formula, symmetry, system, method, remark, theoretical smallest direct gap [eV], experimental value
Li3As, "Pm-3m, #221", "(111) slab, d_slab = 4.5 Å", PBEsol, doubtful: the gap is so narrow that the bands may be crossed or inverted, 0.859, -
InGaP2, P3m1, "(11-20) surface, 6.1 Å film", HSE06@PBE, -, 2.107, "bulk Ga0.5In0.5P (alloy, F-43m): band gap = 1.9 eV (298 K, direct, random alloy (disordered Ga/In))"
Janus PtSSe, "P3m1, #156", "isolated sheet, thickness of 2 layers", LDA, -, 0.841, -
SnO2, "I4/m, #87", "(100) slab, d_slab = 16.0 Å", PBEsol, -, 1.234, "bulk SnO2 (rutile, P42/mnm): band gap = 3.7 eV (0 K)"
HgTe, -, "film, in (110) orientation,, approximately 12 Å thick", HSE06@PBE, -, 0.984, -
CsI, -, "film, in (110) orientation,, ~10 Å thick, outermost Cs replaced by K", LDA, -, 2.822, -
phenacite-type Ge3N4, -, "(0001) slab, d_slab = 7.7 Å", HSE06, -, 1.977, -
ilmenite-type SnCdO3, -, "(0001) slab, d_slab = 20.0 Å", vdW-DF-cx, -, 1.374, "bulk SnCdO3 (ilmenite, R-3): band gap = 3.07 eV"